compound; functional; minimum adsorbate–surface C–Ni distance [Å]; minimum adsorbate–surface C–Al distance [Å]; minimum adsorbate–surface N–Al distance [Å]; r(C–H) within the adsorbate [Å]; maximum C–C bond distance in the adsorbate [Å]; r(C–N) within the adsorbate [Å]
CH3C(CH)NH adsorbed on the Al/Ni-terminated NiAl(110) surface; rev-vdW-DF2; 2.00; 2.07; 1.90; 1.10; 1.50; 1.33